DFT results

L12 Al3Sc (#221), Nb substituting for Sc (Nb_Sc) by DFT-r2SCAN (remark: not checked against measurements) → elastic dipole P, with Pij = P δij (positive for expansion of the host) -4.1 eV
rock-salt TiC, missing Ti atom (v_Ti) by DFT-PBEsol (remark: not checked against measurements) → elastic dipole P, with Pij = P δij (positive for expansion of the host) -1.6 eV
zinc-blende SiGe (#216), Ru substituting for Si (Ru_Si), ordered phase of the alloy, minimum-energy defect configuration at each q by DFT-HSE06 (remark: the same atoms are lower as another defect; not checked against measurements) → elastic dipole P at charge 0, with Pij = P δij (positive for expansion of the host) -0.6 eV
zinc-blende BN, C substituting for B (C_B), minimum-energy configuration at every charge state by DD-r2SCAN (remark: not checked against measurements) → principal value of the isotropic elastic dipole tensor, P, for q = +1 and EF = E_VBM (positive = expansive) -3.2 eV